Computed values

Sc6In4GaSn [I4/mmm] by DFT-LDA (remark: doubtful: it includes the strain energy of another functional's geometry) -> formation energy referenced to the P4/mmm phases of Sc₃In₂Ga and Sc₃In₂Sn -0.014 meV atom⁻¹